SevenNet-l3i5 (machine-learned potential) gives Cu₂GaBi (space group P6̄m2) a minimum optical phonon frequency ω_min at the Γ point (imaginary modes negative) of 81.56 cm-1. PET-OMat-S (machine-learned potential) predicts that K₂Sn₂CTe (space group P3m1) has a minimum optical phonon frequency ω_min at the Γ point (imaginary modes negative) of 26.55 cm-1. GGA-PBEsol predicts that InGaAlN₃ (space group Cm) has a minimum optical phonon frequency ω_min at the Γ point (imaginary modes negative) of 135.1 cm-1. PET-OMat-S+D3(BJ) (machine-learned potential) predicts that InSbSTe₂ (space group R3m) has a minimum optical phonon frequency ω_min at the Γ point (imaginary modes negative) of 47.51 cm-1. PET-OMat-S+D3(BJ) (machine-learned potential) gives WMo3S8 (space group Cm) a minimum optical phonon frequency ω_min at the Γ point (imaginary modes negative) of 142.8 cm-1. MACE-MPA-0 (machine-learned potential) gives Ti₂N₂O (space group Cmc2₁) a minimum optical phonon frequency ω_min at the Γ point (imaginary modes negative) of 79.52 cm-1. PET-OMat-S (machine-learned potential) gives Pd2TeSe3 (space group P21) a minimum optical phonon frequency ω_min at the Γ point (imaginary modes negative) of 51.29 cm-1. GGA-PBEsol gives In₂Al₃PAs₄ (space group Imm2) a minimum optical phonon frequency ω_min at the Γ point (imaginary modes negative) of 47.59 cm-1. PET-MAD-S 1.6 (machine-learned potential) gives Pt₂GeSi (space group Pmc2₁) a minimum optical phonon frequency ω_min at the Γ point (imaginary modes negative) of -32.46 cm-1. DFT-LDA gives NiZnSn₂ (space group P3̄m1) a minimum optical phonon frequency ω_min at the Γ point (imaginary modes negative) of 122.8 cm-1. DFT-LDA predicts that TaV₂W₃ (space group Cmmm) has a minimum optical phonon frequency ω_min at the Γ point (imaginary modes negative) of 63.21 cm-1. GGA-PBEsol gives WCr₂Si₆ (space group C222) a minimum optical phonon frequency ω_min at the Γ point (imaginary modes negative) of 172.1 cm-1.